{"compound": "C15 ZrMo2", "space_group": "Fd-3m", "system": "(111) surface", "method": "r²SCAN", "workfunction [eV]": 3.09}
{"compound": "BaCr2As2", "space_group": "I4/mmm", "system": "(103) surface", "method": "r²SCAN", "workfunction [eV]": 3.55}
{"compound": "HfVW", "space_group": "Imma", "system": "(031) surface", "method": "r²SCAN", "workfunction [eV]": 3.63}
{"compound": "(100) Zr₃Ir surface", "space_group": "I-42m, #121", "method": "r²SCAN", "workfunction [eV]": 3.55}
{"compound": "TaMnP", "space_group": "Pnma", "system": "(210) surface", "method": "r²SCAN", "workfunction [eV]": 4.32}
{"compound": "Sc2Rh3Au3", "space_group": "Pmmm", "system": "(111) surface", "method": "r²SCAN", "workfunction [eV]": 4.33}
{"compound": "Ti4ZnSi7", "space_group": "I-4m2", "system": "(116) surface", "method": "r²SCAN", "workfunction [eV]": 4.31}
{"compound": "(001) Fe₅Ge surface", "space_group": "P4/mmm, #123", "method": "r²SCAN", "workfunction [eV]": 5.00}
{"compound": "(101) Cu₂Au₅ surface", "space_group": "C2/c, #15", "method": "r²SCAN", "workfunction [eV]": 4.83}
{"compound": "(112) orthorhombic MnCoSi surface", "space_group": "Pnma, #62", "method": "r²SCAN", "workfunction [eV]": 4.61}
{"compound": "(103) Mg₂Ni₂H₅ surface", "space_group": "P4/mmm, #123", "system": "NM calculation", "method": "r²SCAN", "workfunction [eV]": 3.48}
{"compound": "(331) LiWRu₂ surface", "space_group": "Fm-3m, #225", "method": "r²SCAN", "workfunction [eV]": 3.97}
{"compound": "(010) Sm₂Ir₃Ge₅ surface", "space_group": "Ibam, #72", "method": "r²SCAN", "workfunction [eV]": 4.04}
{"compound": "(010) Mn₅Ir surface", "space_group": "Cmmm, #65", "method": "r²SCAN", "workfunction [eV]": 4.24}
{"compound": "Sc2HfN3", "space_group": "P-3m1", "system": "(10-12) surface", "method": "r²SCAN", "workfunction [eV]": 2.02}
{"compound": "(20-21) MnRu₃ surface", "space_group": "P6₃/mmc, #194", "method": "r²SCAN", "workfunction [eV]": 4.73}